First-principles data

trigonal SnPt3SSe7 [P3m1], neutral Se vacancy (V_Se) (site 4 of 7), pure-element reservoirs, 36-atom supercell; MACE-MPA-0 (machine-learned potential) (remark: doubtful: it includes the strain energy of another functional's geometry); defect formation energy 1.46 eV
trigonal Mg3RhPt2In3 [P31m], neutral antisite In on the Pt sublattice (In_Pt), pure-element reservoirs, 54-atom supercell; HSE06 hybrid DFT (remark: doubtful: it includes the strain energy of another functional's geometry); defect formation energy 1.46 eV
SnGeTe2 [Cm], (010) surface, 4.3 Å film; DFT (PBEsol); computed smallest direct gap 0.561 eV
rhombohedral Zr6Ti12O [R-3m], (11-20) surface plane, slab thickness = 9.0 Å; MACE-MPA-0 (machine-learned potential); surface energy 1.69 J/m2